The band of the Si-Si stretch of SiH2 bonded to two Si (mixed with the motion of the slab's own bonds; the higher in wavenumber of 2 such; one mode per cell) at the reacting site before the step SiH2* → Si* + H2(g) (bridging the two atoms of one dimer (Si and Si)) on otherwise clean Si(001)-2×1 (2.4 nm² cell) was studied in rev-vdW-DF2 (remark: not checked against measurements), where its infrared intensity I$_{⊥}$ (per cell, field perpendicular to the surface plane) equals 0.1 km/mol.